Q: What does r²SCAN give for EuHf₁₇(CN₂)₉N₁₇F [P3m1, No. 156]?
A: The incompressibility is 160 GPa.

Task: estimate the r²SCAN result for L12 TaIr₃.
Answer: net spin moment 0.00 μB/atom

Q: What does HSE give for Ba4CaZnSe2O12 [R-3m]?
A: The ΔHf is -1.98 eV atom⁻¹.

Task: estimate the r²SCAN result for the palladium hafnium oxide PdHf₇O₁₆ [P1, No. 1].
Answer: incompressibility 224 GPa

Task: estimate the r²SCAN result for the ruthenium tantalum oxide RuTaO₄ [P2₁2₁2, No. 18].
Answer: maximum on-site magnetic moment 0.57 μ_B, magnetization 0.00 T and energy by which FM order is favored over the best competing order -7 meV per magnetic atom

Task: estimate the r²SCAN result for the iridium platinum germanide IrPtGe₂ [P2₁/m, No. 11].
Answer: crystal density 13.86 g/cc, ΔE vs. competing phases -22 meV atom⁻¹, crystal binding energy relative to isolated atoms 5.60 eV atom⁻¹ and density of states at the Fermi level 0.14 per eV per atom

Task: estimate the r²SCAN result for the (212) surface plane of magnesium iridium germanide MgIr₃Ge₂ [Pnma, No. 62].
Answer: surface formation energy 1.50 J m-2

Task: estimate the r²SCAN result for the Ac-Al compound Ac₂Al₉ [I4/mmm, No. 139].
Answer: rms electron velocity at the Fermi level 5.52 10⁵ m/s, a-axis plasma frequency 4.59 eV, unscreened plasma frequency along b 4.59 eV and plasma energy along the c direction 1.94 eV